Simulation summary

At the DFT (PBEsol) level, NbMo (space group C2/m) shows a longitudinal speed of sound in a polycrystal of 5.993 km/s, a transverse speed of sound in a polycrystal of 2.985 km/s and an elastic Debye temperature of 393.2 K. In the lab, Nb0.5Mo0.5 (alloy, bcc, Im-3m) shows a Debye temperature of 380 K (calorimetric).

According to revTPSS, Cu3Ni (space group Pmm2) (on the lattice of Cu3Al) has a theoretical band gap of 0.00 eV. In the lab, unstrained Cu0.75Ni0.25 (alloy, Fm-3m) shows a band gap of 0 eV (metallic, no gap).